Simulation summary

[r²SCAN+SOC] (0 0 1)-oriented orthorhombic Ru₂ThB₂ surface (space group Fddd, #70), 10.0 Å thick: work function φ = 3.2 eV